Compound	Case	Method	Remark	Result
a-SiBCN containing 8 at.% H (Si28B24N54C8H10 cell)	reaction Si-N + HF → Si-F + H-N of one molecule with one Si-N bond, minimum over the sampled bonds of this type	rev-vdW-DF2 on r2SCAN+rVV10 geometries	barely checked against measurements; the glass is a bond-switching model; this glass's gap and easiest reactions may be those of defects; probably about 0.2 eV too low, to judge by coupled cluster on molecules; the molecule may have easier ways to react; the attacked bond doesn't fully break	energy of the activated complex relative to the free gas and the bare glass -0.68 eV
bare ruthenium(0001)	reaction Hf(OtBu)4 → C16H35HfO4* + H* (by C-H scission; Hf(OtBu)4 = tetrakis(tert-butoxo)hafnium) at a full inhibitor layer of (dimethylamino)trimethylsilane (bound by SiMe3(NMe2) → SiC5H14N* + ½ H2; 1.9 per nm²), less one molecule per cell,, surface cell area 1.57 nm²	rev-vdW-DF2//r2SCAN+rVV10	not checked against measurements; an unconfirmed saddle; the inhibitors move aside, over an unknown barrier	apparent activation energy relative to the separated reactants -0.30 eV; activation barrier from the adsorbed state 0.66 eV; change in transition-state energy due to the inhibitor (inhibited − uninhibited, most favorable site on each) 1.24 eV
amorphous SiO2 (OH/Si = 1/6, modeled as Si36O75H6)	reaction Si-O + HCl → Si-Cl + H-O of one molecule with one Si-O bond, one typical bond, r = 1.59 Å, θ(Si–O–Si) = 172°, nearest neighbors of attacked Si: 4 O, of leaving O: 2 Si	r2SCAN+rVV10	barely checked against measurements; the glass is a bond-switching model; probably about 0.2 eV too low, to judge by coupled cluster on molecules; the attacked bond doesn't fully break	energy of the activated complex relative to the free gas and the bare glass 1.53 eV; activation energy relative to the molecule's lowest-energy state next to the bond 1.44 eV
amorphous Si3N4 with 4.3×10¹⁴ cm⁻² NH2 and 4.3×10¹⁴ cm⁻² NH	reaction [C6H4N3]* + HfCl4 → Cl* + [C6H4N3]HfCl3 at a full inhibitor layer of benzotriazole (bound by benzotriazole + NH2* → C6H4N3* + NH3; 3.4 per nm²), less one molecule per cell,, surface cell area 1.16 nm²	optB88-vdW//r2SCAN+rVV10	not checked against measurements; an unconfirmed saddle; its edge-sharing tetrahedra may be unusually reactive; one patch of a glass that a learned potential made; the slab has a lower form	apparent activation energy relative to the separated reactants -0.64 eV; activation barrier from the adsorbed state 0.75 eV
amorphous Al2O3 with 7.2 OH per nm²	reaction WOCl4 → WOCl3* + Cl* (with one of the surface's O pulled off it and onto the W in the product's settled form), 1.11 nm² cell	optB88-vdW//r2SCAN+rVV10	r2SCAN+rVV10 missed its lab check on barriers; a higher saddle may lie on the way; one patch of a glass that a learned potential made; other bonds change too; the slab has a lower form	apparent activation energy relative to the separated reactants -1.02 eV
amorphous SiO2 film surface with an areal OH density of 4.1/nm²	reaction O-H* + HfCl4 → O-HfCl3* + HCl at a full inhibitor layer of tris(dimethylamino)(methyl)silane (bound by SiMe(NMe2)3 + H* → SiC5H15N2* + C2H7N; 1.4 per nm²), less one molecule per cell,, surface cell area 1.45 nm²	ωB97M-V//r2SCAN+rVV10	not checked against measurements; one patch of a glass that a learned potential made; the slab has a lower form	apparent activation energy relative to the separated reactants -0.85 eV; activation barrier from the adsorbed state 0.74 eV; change in transition-state energy due to the inhibitor (inhibited − uninhibited, most favorable site on each) -0.13 eV; adsorbed-product state energy with respect to the isolated reactants -1.28 eV; energy of the separated products relative to the separated reactants -0.78 eV
bare tungsten(110)	reaction C2H5O* + H2 → EtOH + H* at a full inhibitor layer of ethanol (bound by EtOH → C2H5O* + ½ H2; 6.7 per nm²), surface cell area 1.48 nm²	optB88-vdW//r2SCAN+rVV10	r2SCAN+rVV10 missed its lab check on layers' densities and losses; a barrierless path may exist; the saddle may be that of another motion	apparent activation energy relative to the separated reactants 0.49 eV; largest on-path barrier, referenced to a local minimum along the path 1.63 eV
amorphous TiO2 film surface with an areal OH density of 4.1/nm²	reaction O-H* + Ru(EtCp)2 → O-Ru(EtCp)* + EtCpH (Ru(EtCp)2 = bis(ethylcyclopentadienyl)ruthenium) at a full inhibitor layer of butylphosphonic acid (bound by BuPO3H2 + OH* → PC4H10O3* + H2O; 3.4 per nm²), surface cell area 1.46 nm²	rev-vdW-DF2//r2SCAN+rVV10	not checked against measurements; from a constrained structure, not a true saddle; its electronic state is in doubt; one patch of a glass that a learned potential made	apparent activation energy relative to the separated reactants 8.21 eV; activation barrier from the adsorbed state 9.03 eV; change in transition-state energy due to the inhibitor (inhibited − uninhibited, most favorable site on each) 7.76 eV
bare copper(111)	reaction AlMe2(OiPr) → C5H12AlO* + H* (by C-H scission; AlMe2(OiPr) = isopropoxodimethylaluminium) at a full inhibitor layer of butanethiol (bound by BuSH → C4H9S* + ½ H2; 6.1 per nm²), surface cell area 1.48 nm²	optB88-vdW//r2SCAN+rVV10	not checked against measurements; a surface atom is drawn up, over an unknown barrier; from a constrained structure, not a true saddle	apparent activation energy relative to the separated reactants 2.47 eV; activation barrier from the adsorbed state 3.00 eV; change in transition-state energy due to the inhibitor (inhibited − uninhibited, most favorable site on each) 2.90 eV
wurtzite CoO(0001) with 5.7 bridging OH per nm² (a model of cobalt's native oxide)	reaction Ru(tmm)(CO)3 → C7H5O3Ru* + H* (by C-H scission, and then H2O leaves to the gas; Ru(tmm)(CO)3 = tricarbonyl(trimethylenemethane)ruthenium) at a full inhibitor layer of acetic acid (bound by AcOH + OH* → C2H3O2* + H2O; 5.7 per nm²), less one molecule per cell,, 1.40 nm² cell	rev-vdW-DF2//r2SCAN+rVV10	not checked against measurements; from a constrained structure, not a true saddle; the highest top is that of the by-product's leaving; the true top may be higher; this method nearly closes the oxide's gap	apparent activation energy relative to the separated reactants 1.34 eV; activation barrier from the adsorbed state 1.91 eV; energy of an earlier top, at which the bonds change (relative to the separated reactants) 0.57 eV
amorphous HfO2 with 6.7 OH per nm²	reaction O-[C5H13O2Si]* + Hf(OtBu)4 → O-Hf(OtBu)3* + [C5H13O2Si]OtBu* (Hf(OtBu)4 = tetrakis(tert-butoxo)hafnium) at a full inhibitor layer of trimethoxy(propyl)silane (bound by Si(nPr)(OMe)3 + H* → SiC5H13O2* + CH4O; 2.5 per nm²), less one molecule per cell,, 1.19 nm² cell	r2SCAN+rVV10	not checked against measurements; an unconfirmed saddle; one patch of a glass that a learned potential made	apparent activation energy relative to the separated reactants 0.60 eV
bare molybdenum(110)	reaction [C4H9S]* + Ru(tmm)(CO)3 → [C4H9S]Ru(tmm)(CO)2* + CO (Ru(tmm)(CO)3 = tricarbonyl(trimethylenemethane)ruthenium) at a full inhibitor layer of butanethiol (bound by BuSH → C4H9S* + ½ H2; 5.9 per nm²), less one molecule per cell,, surface cell area 1.54 nm²	rev-vdW-DF2//r2SCAN+rVV10	not checked against measurements; from a constrained structure, not a true saddle; the top may be a constrained point on the way into the layer	apparent activation energy relative to the separated reactants 1.73 eV